Computed values

1. CHC* → CH* + C* step on the mixed Mo/Si-terminated (110) surface of tetragonal MoSi2: harmonic transition-state theory on rev-vdW-DF2 (remark: this method missed its lab check on barriers) log₁₀ of the forward rate constant kf (s⁻¹) at 200 °C 0.9, log₁₀ of the forward rate constant kf (s⁻¹) at 300 °C 3.0, log₁₀ of the forward rate constant kf (s⁻¹) at 400 °C 4.5, log10 of the site-normalized backward rate constant in s⁻¹ at unit coverages, 300 °C -5.3
2. surface reaction CO2_ads → CO_ads + O_ads on RuAl(110), Al/Ru termination: harmonic transition-state theory on optB88-vdW//rev-vdW-DF2 (remark: the same calculation in rev-vdW-DF2 missed its lab check on barriers) log₁₀ of the forward rate constant kf (s⁻¹) at 200 °C 12.3, log₁₀ of the forward rate constant kf (s⁻¹) at 300 °C 12.5, log₁₀ of the forward rate constant kf (s⁻¹) at 400 °C 12.6, log10 of the site-normalized backward rate constant in s⁻¹ at unit coverages, 300 °C -2.4, log10 of the probability of reaction per surface impingement from the gas at 300 °C 0.0
3. Mo(N(CH3)2)4* → Mo(CH3NCH2)(N(CH3)2)3* + H* over Mo(110) at 9.1 preadsorbed CO per nm², 1.75 nm² cell: harmonic transition-state theory on rev-vdW-DF2 (remark: this method missed its lab check on clean surfaces' barriers; may be too fast, as any rise to the separated fragments isn't counted) log₁₀ of the forward rate constant kf (s⁻¹) at 200 °C 10.7, log₁₀ of the forward rate constant kf (s⁻¹) at 300 °C 11.1, log₁₀ of the forward rate constant kf (s⁻¹) at 400 °C 11.4
4. Si2H6* → 2 SiH3* reaction on the mixed nickel/silicon-terminated NiSi(111) carrying 8.6 CO nm⁻², 1.16 nm² cell: harmonic transition-state theory on optB88-vdW//rev-vdW-DF2 (remark: the same calculation in rev-vdW-DF2 missed its lab check on clean surfaces' barriers; the surface itself rearranges; the saddle has no imaginary mode on a rigid slab; the layer rearranges into a higher form than its reference, and a lower one may exist; DFT didn't follow the whole path) log₁₀ of the forward rate constant kf (s⁻¹) at 200 °C -13.4, log₁₀ of the forward rate constant kf (s⁻¹) at 300 °C -9.4, log₁₀ of the forward rate constant kf (s⁻¹) at 400 °C -6.5
5. elementary step COH* → CO* + H* on the Al/Cu-terminated θ-CuAl2(101) surface: harmonic transition-state theory on RPBE//rev-vdW-DF2 log₁₀ of the forward rate constant kf (s⁻¹) at 200 °C 8.7, log₁₀ of the forward rate constant kf (s⁻¹) at 300 °C 9.5, log₁₀ of the forward rate constant kf (s⁻¹) at 400 °C 10.1, log10 of the site-normalized backward rate constant in s⁻¹ at unit coverages, 300 °C 0.8
6. Ir(CH2CHCHCH2)* → Ir* + CH2CHCHCH2* on the Ir(100) surface: harmonic transition-state theory on r²SCAN+rVV10//rev-vdW-DF2 (remark: the same calculation in rev-vdW-DF2 missed its lab check on barriers) log₁₀ of the forward rate constant kf (s⁻¹) at 200 °C 2.4, log₁₀ of the forward rate constant kf (s⁻¹) at 300 °C 4.2, log₁₀ of the forward rate constant kf (s⁻¹) at 400 °C 5.5, log10 of the site-normalized backward rate constant in s⁻¹ at unit coverages, 300 °C 4.0
7. surface reaction CH3CH(CH3)NC(CH2)NCH(CH3)CH3_ads → CH3CH(CH3)NC(CH)NCH(CH3)CH3_ads + H_ads on CoSi2(110), Co/Si termination: harmonic transition-state theory on r²SCAN+rVV10//rev-vdW-DF2 (remark: the same calculation in rev-vdW-DF2 missed its lab check on barriers) log₁₀ of the forward rate constant kf (s⁻¹) at 200 °C 7.3, log₁₀ of the forward rate constant kf (s⁻¹) at 300 °C 8.4, log₁₀ of the forward rate constant kf (s⁻¹) at 400 °C 9.1, log10 of the site-normalized backward rate constant in s⁻¹ at unit coverages, 300 °C 5.1
8. RuO(CH2CHCHCH2)* fragmentation step giving RuO* + CH2CHCHCH2* on an Ru(10-15) slab: harmonic transition-state theory on rev-vdW-DF2 (remark: this method missed its lab check on barriers; a bond is so stretched that an adsorbate may be little more than its pieces) log₁₀ of the forward rate constant kf (s⁻¹) at 200 °C 9.9, log₁₀ of the forward rate constant kf (s⁻¹) at 300 °C 10.4